Calculated properties

ωB97M-V//r2SCAN+rVV10 predicts that atomic H adsorbed on Ge(111), with one H on each top Ge atom (coverage 0.80 per nm²) (remark: not checked against measurements; at best metastable, as a reacted form is lower in r2SCAN+rVV10; a bond of the surface opens) has an adsorption energy E$_{ads}$ (negative = exothermic) of -0.79 eV and an adsorption energy with respect to 1/2 H$_2$(g) of 1.56 eV.
r2SCAN meta-GGA gives an N-Ga3 dangling bond near the polar GaN/Si$_3$N$_4$ interfaces (1.0 Å into the GaN from interface 2, the N face, (000-1), of GaN against Si3N4, Fermi level at the VBM of GaN, against H2 molecules) (remark: one site in one model; not checked against measurements) a formation energy of the defect in charge state 0 relative to the same site passivated by hydrogen of 2.28 eV and a formation energy of the defect in charge state -1 relative to the same site passivated by hydrogen of 3.20 eV.
r2SCAN meta-GGA gives an O vacancy (charge +1; the missing O was bonded to 2 In and 1 Ga; nearest metals Ga at 1.7 Å, In at 2.0 Å, In at 2.3 Å, Ga at 3.4 Å and Ga at 3.4 Å) in In-Ga-O in the amorphous phase (In:Ga at. ratio 1:2) (remark: not checked against measurements; a learned potential made the glass; this form is never the stable one in HSE06) an rms width of the whole ESR spectrum from In, Ga and H hyperfine coupling of 144.0 mT, an rms width of the whole ESR spectrum from In, Ga and H hyperfine coupling with the dominant nucleus omitted of 55.6 mT and a spin participation ratio (as a fraction of a cell of about 180 atoms) of 0.049.
r2SCAN meta-GGA predicts that Pd on Zr's site in monoclinic ZrO2 [P21/c] (in its lowest form at each charge) (remark: not checked against measurements) has a (2−/1−) double acceptor level above the valence band of 1.80 eV, a dε(-1/-2)/dP, referenced to the VBM of 4 meV/GPa and a shift per unit pressure of the (-1/-2) trap depth measured from the conduction band edge, E$_C$ − E$_T$ of -3 meV/GPa.